Simulation summary

monoclinic ordered Ba₀.₅Sr₀.₅Mg₂Ti₂O₇ (space group Cm, no. 8)
functional: r2SCAN
mixing enthalpy with respect to Cm SrMg₂Ti₂O₇ and Cm BaMg₂Ti₂O₇: 1.208 meV atom⁻¹